DFT results

Formula & Symmetry & System & Theory & Frequency of the lowest Γ-point optical mode (negative values denote imaginary frequencies) [cm⁻¹] \\
\hline
NbRuC & P3m1 & - & PET-MAD-S 1.6 (machine-learned potential) & 178.8 \\
Ca2In2O5 & I-42m & - & MACE-MPA-0 (machine-learned potential) & 127.8 \\
L11 PtCu & R-3m & at 6 GPa & MACE-MPA-0 (machine-learned potential) & 107.7 \\
RuCo2Ni2 & R-3m & -0.8% biaxial strain in the (0001) plane & PBEsol & 87.91 \\
LaRh2Pd4 & I4/mmm & - & MACE-MPA-0 (machine-learned potential) & 68.70 \\
TaNbW2Mo8 intermetallic & P-1 & -1.2% biaxial strain in the (100) plane & r2SCAN & 130.5 \\
Sc2TeSe3 & P-4m2 & - & PBEsol & 69.64 \\
barium magnesium bismuth hydride BaMgBiH & P4/nmm & - & LDA & 61.38 \\
CaPd2AgZn2 intermetallic & P-3m1 & - & r2SCAN & 67.93 \\
α-O & C2/m & at 6 GPa & rVV10 & 58.92 \\
Ru3Al intermetallic & Fm-3m & - & r2SCAN & 167.0 \\
PCl3 & P6_3 & at 1.5 GPa & HSE06+D3 & 52.47 \\